We ran r2SCAN meta-GGA on VW2S4 (space group C2/m, monoclinic) and found that its average DOS within approximately ±0.4 eV of the Fermi level is 0.317 states/eV per atom, its spin polarization P close to the Fermi level is 23.16 %, its Γ-point frequency of the computational cell's topmost phonon branch is 408.6 cm-1 and its largest on-site spin moment is 2.360 Bohr magnetons.

When MgCuAl (space group I4mm, tetragonal) (lattice parameters set to MgZnAl values) is calculated with HSE12s (remark: doubtful: the k-mesh, or the interpolation on it, may be too coarse), the average DOS within approximately ±0.2 eV of the Fermi level is 0.310 states/eV per atom and the average Fermi velocity is 10.76 10⁵ m/s.

We ran DFT (PBEsol) on NbNi5 (space group F-43m) (at 4 GPa) and found that its average DOS within approximately ±0.2 eV of the Fermi level is 0.752 states/eV per atom.

We ran DFT (PBEsol) on MgY2Al7 (space group P-4m2, tetragonal) and found that its electrical resistivity at 300 K is 39 μΩ·cm.